First-principles data

Q: What does r2SCAN give for Caᵢ⁰ in tetragonal Ca₂AgGa₃Al₄ [P4̄m2, #115] (supercell of 30 atoms)?
A: The electronic density of states near the Fermi level (within about 0.4 eV) is 0.266 states/eV per atom.

Q: What does HSE12s give for tetragonal Cu₉ZnGa₂ [P4/mmm, #123]?
A: The electronic density of states near the Fermi level (within about 0.4 eV) is 0.207 states/eV per atom.

Task: estimate the mBEEF result for Te_Pd⁰ (site 4 of 4) in tetragonal Pd₉Ni₂Te [P4/mmm, #123] (supercell of 24 atoms) (remark: doubtful: the cells may be in different spin or electronic states, so their differences needn't come from the stated change).
Answer: electronic density of states near the Fermi level (within about 0.4 eV) 0.780 states/eV per atom, electron spin polarization in an energy window around E_F -27.41 %, net spin magnetisation per cell 6.559 Bohr magnetons and highest spin moment of any atom 1.251 Bohr magnetons

Q: What does r2SCAN give for cubic ordered Hf₀.₅Ti₀.₅F₃ [Fm3̄m, #225] (remark: doubtful: the run may have ended in a false, metastable or unconverged electronic or spin state)?
A: The electronic density of states near the Fermi level (within about 0.4 eV) is 0.474 states/eV per atom and the highest spin moment of any atom is 1.434 Bohr magnetons.

Q: What does BLYP give for WRh3 [P63/mmc]?
A: The electronic density of states near the Fermi level (within about 0.4 eV) is 0.729 states/eV per atom.

Q: What does WC give for Ta_Ca (11-fold site) in monoclinic Ca₂AuGe₂ [C2/m, #12] (1/12 substitution)?
A: The electronic density of states near the Fermi level (within about 0.4 eV) is 0.308 states/eV per atom.

Q: What does HSE06 give for Pt_Pd in rhombohedral Ba₈Pd₃Cu [R3̄m, #166] (1/6 substitution)?
A: The electronic density of states near the Fermi level (within about 0.4 eV) is 0.650 states/eV per atom.

Q: What does r2SCAN give for Ru substituting for Co (site 1 of 5) in Fe3Co5 [P4mm] (1 in 20)?
A: The electronic density of states near the Fermi level (within about 0.4 eV) is 0.656 states/eV per atom, the electron spin polarization in an energy window around E_F is -57.74 %, the net spin magnetisation per cell is 71.06 Bohr magnetons and the highest spin moment of any atom is 3.032 Bohr magnetons.

Q: What does PBEsol give for cubic Pb₂FeNbO₆ [Fm3̄m, #225]?
A: The electronic density of states near the Fermi level (within about 0.4 eV) is 0.184 states/eV per atom, the electron spin polarization in an energy window around E_F is 1.11 % and the highest spin moment of any atom is 3.905 Bohr magnetons.
In experiments on PbFe0.5Nb0.5O3 (alloy, rhombohedral perovskite, R3), the ordered moment is 2.55 μB (polycrystal, for Fe, 4.2 K, neutron diffraction).

Task: estimate the r2SCAN result for Vac_Al⁰ in trigonal La₃CoAl₃Sn₂ [P31m, #157] (supercell of 27 atoms).
Answer: electronic density of states near the Fermi level (within about 0.4 eV) 0.492 states/eV per atom

Task: estimate the PBEsol result for YCoSi [P4/nmm].
Answer: electronic density of states near the Fermi level (within about 0.4 eV) 0.878 states/eV per atom

Q: What does HSE03 give for orthorhombic La₆In₂GaGe [F222, #22]?
A: The electronic density of states near the Fermi level (within about 0.4 eV) is 0.697 states/eV per atom.

Task: estimate the AM05 result for Hf_Ti in cubic Ti₆Pt₇Al₁₆ [Fm3̄m, #225] (1/6 substitution).
Answer: electronic density of states near the Fermi level (within about 0.4 eV) 0.327 states/eV per atom

Task: estimate the HSE06 result for hexagonal YNiZn₄ [P6̄m2, #187].
Answer: electronic density of states near the Fermi level (within about 0.4 eV) 0.428 states/eV per atom

Task: estimate the vdW-DF3-opt1 result for orthorhombic NaBaTa₂O₆ [Cmmm, #65].
Answer: electronic density of states near the Fermi level (within about 0.4 eV) 0.171 states/eV per atom

Q: What does SCAN+rVV10 give for Vac_Rh⁰ in orthorhombic RhPtAl₂ [Cmmm, #65] (supercell of 32 atoms)?
A: The electronic density of states near the Fermi level (within about 0.4 eV) is 0.304 states/eV per atom.

Task: estimate the r2SCAN+D3(BJ) result for tetragonal YZr₄Ru₅ [P4/mmm, #123].
Answer: electronic density of states near the Fermi level (within about 0.4 eV) 0.284 states/eV per atom

Task: estimate the PBEsol result for Y substituting for Ir in NbIr [P4/mmm] (1 in 16).
Answer: electronic density of states near the Fermi level (within about 0.4 eV) 0.760 states/eV per atom

Task: estimate the r2SCAN result for Ta substituting for Zr in Zr2Ti3VC6 [P4/mmm] (1 in 8).
Answer: electronic density of states near the Fermi level (within about 0.4 eV) 0.269 states/eV per atom

Task: estimate the HSE06 result for Au_Pd (next to 4 Ag, 2 Nb and 6 Pd) in tetragonal NbPd₅Ag₂ [I4/mmm, #139] (1/20 substitution).
Answer: electronic density of states near the Fermi level (within about 0.4 eV) 0.346 states/eV per atom

Q: What does HSE06 give for monoclinic ScZrFeGe₂ [C2/m, #12]?
A: The electronic density of states near the Fermi level (within about 0.4 eV) is 0.450 states/eV per atom.

Q: What does HSE06 give for Zn_Cu in cubic NaCu₃V₄O₁₂ [Im3̄, #204] (1/6 substitution)?
A: The electronic density of states near the Fermi level (within about 0.4 eV) is 0.174 states/eV per atom.

Task: estimate the r2SCAN+SOC result for Ga_In (next to 2 In, 6 La and 4 Rh) in monoclinic La₂Rh₂In₃ [C2/m, #12] (x_Ga = 16.7%).
Answer: electronic density of states near the Fermi level (within about 0.4 eV) 0.606 states/eV per atom

Task: estimate the HSE06 result for V3Ag2 [Fmmm].
Answer: electronic density of states near the Fermi level (within about 0.4 eV) 0.523 states/eV per atom